Computed values

compound, space group, method, result
Li7Sr8Mg2MnGa8Al14N31, P1, r2SCAN, V/N 12.1 Å³/atom
Lu2BiO2, P-3m1, r2SCAN+rVV10, bulk modulus B 111 GPa
K3Bi7O9Se3, P63, r2SCAN, G 9 GPa; Young's modulus of elasticity 25 GPa
LiTiSiO4, P4122, HSE06, E_form -2.84 eV/atom
GeNb2Se4, P21/c, r2SCAN+rVV10, density ρ 6.11 g/cc; decomposition energy (negative if stable) 24 meV atom⁻¹; cohesive energy 4.88 eV/atom; DOS(E_F) 0.04 per eV per atom
Ce11BiO24, P-3m1, r2SCAN, density ρ 7.34 g/cc; decomposition energy (negative if stable) 27 meV atom⁻¹; cohesive energy 6.64 eV/atom
Li2Mo3Te4, P-1, r2SCAN, density ρ 6.56 g/cc; decomposition energy (negative if stable) 34 meV atom⁻¹; cohesive energy 3.80 eV/atom
HgBe2Te3, Cmc21, HSE06 with spin-orbit coupling, calculated bandgap 1.73 eV